Calculated properties

NiAl3 in Pmmm, Ge substituting for Al (next to 10 Al and 2 Ni), 1 in 24
functional: LAK
remark: doubtful: it includes the strain energy of another functional's geometry
substitution energy: 0.83 eV